| Formula | Space group | Method | Remark | Result |
|---|---|---|---|---|
| rhombohedral Cu3MnCr8Se16 | R3m | r2SCAN | metallic, and in good metals electrons carry most of the heat | Pugh ratio (K/G) 2.75; longitudinal sound velocity v_L 4.55 km s⁻¹; shear-wave speed c_s 2.25 km s⁻¹; v_m 2.53 km s⁻¹; characteristic Debye temperature Θ 275 K; theoretical minimum κ_L 0.68 W/(m·K) |
| tetragonal SrFeIrAs2 | I-4m2 | r2SCAN | - | occupation n_4p per As atom 4.0; As 4p-band center vs. E_F (occupied states) -4.29 eV |
| ZnGa2Br8 | C2/m | r2SCAN+rVV10 | - | closest Ga–Br contact distance 2.28 angstrom; closest Zn–Br contact distance 2.59 angstrom |
| monoclinic Rb2Rh2USe6 | C2/m | HSE06 | - | theoretical band-gap energy 1.7 eV |
| rhombohedral Y3Fe6Co2Ni | R-3m | r2SCAN | - | μ_0M_s 1.10 T; spin polarization at the Fermi level -38 % |
| Y3Co2Pt | P4/mmm | r2SCAN | - | bulk modulus B 90 GPa |
| La4AsNSe2 | P2/m | r2SCAN+rVV10 | - | bulk modulus B 82 GPa |
| rhombohedral Rh3Se8 | R-3 | r2SCAN | - | occupation n_4d per Rh atom 8.0; Rh 4d-band center vs. E_F (occupied states) -3.42 eV; occupation n_4p per Se atom 4.1; Se 4p-band center vs. E_F (occupied states) -4.52 eV |